Calculated properties

With r²SCAN, we obtain for dilute-limit Ti incorporation in β1-Cu3Al [No. 225] (remark: it replaces Cu; with a chemical potential of -0.06 eV for the replaced atom) a solution energy E_sol (elemental solute reference) of -0.01 eV. With r²SCAN, we obtain for dilute-limit Ga incorporation in monoclinic Rh4Si5 [No. 11] (remark: it replaces Si; with a chemical potential of -0.1 eV for the replaced atom) a solution energy E_sol (elemental solute reference) of -0.26 eV.